First-principles data

compound	symmetry	system	theory	remark	result
HfZrO₄	#7	Mg_Hf, an ordered alloy, in its lowest form at each charge	HSE06	the supercell may bias an open shell's anisotropy; not checked against measurements	lowest principal value of the force dipole tensor at defect charge q = -1, Fermi level at the top of the valence band (positive when it dilates the crystal) -1.9 eV; intermediate principal value of the elastic dipole tensor (positive = expansive) for charge state -1, Fermi level at the VBM 2.7 eV; largest principal elastic dipole component, q = -1, Fermi level referenced to and set at the VBM (positive sign for lattice dilation) 5.1 eV
4H-SiC	#186	Alᵢ, in the lowest form on its migration path	HSE06	a rival form or path lies close; not checked against measurements	lowest principal value of the force dipole tensor at defect charge q = +1, Fermi level at the top of the valence band (positive when it dilates the crystal) 17.2 eV; intermediate principal value of the elastic dipole tensor (positive = expansive) for charge state +1, Fermi level at the VBM 18.8 eV; largest principal elastic dipole component, q = +1, Fermi level referenced to and set at the VBM (positive sign for lattice dilation) 24.9 eV
monoclinic HfO₂	#14	Ti_Hf, in its lowest form at each charge	HSE06	the supercell may bias an open shell's anisotropy; not checked against measurements	lowest principal value of the force dipole tensor at defect charge q = -1, Fermi level at the top of the valence band (positive when it dilates the crystal) -4.9 eV; intermediate principal value of the elastic dipole tensor (positive = expansive) for charge state -1, Fermi level at the VBM -3.5 eV; largest principal elastic dipole component, q = -1, Fermi level referenced to and set at the VBM (positive sign for lattice dilation) 0.7 eV
diamond cubic Si	Fd-3m	B on Si's site next to interstitial Ni, in its lowest form at each charge	r²SCAN	-	lowest principal value of the force dipole tensor at defect charge q = -1, Fermi level at the top of the valence band (positive when it dilates the crystal) -9.2 eV; intermediate principal value of the elastic dipole tensor (positive = expansive) for charge state -1, Fermi level at the VBM -9.2 eV; largest principal elastic dipole component, q = -1, Fermi level referenced to and set at the VBM (positive sign for lattice dilation) -8.6 eV